Simulation summary

AgZn2AlO4 [Pmn21, orthorhombic] / r2SCAN / shear modulus: 37 GPa / elastic modulus: 102 GPa